DFT results

compound; space group; method; shear modulus [GPa]; Young's modulus E [GPa]
Zr5Te4; I4/m, No. 87; r2SCAN; 35; 90